Task: estimate the DFT (r2SCAN) result for CeFeGe2 (space group Cmcm).
Answer: calculated energy band gap 0.0 eV

Q: What does hybrid DFT (HSE06) give for Al3InP4 (space group P-4m2)?
A: The calculated energy band gap is 2.2 eV.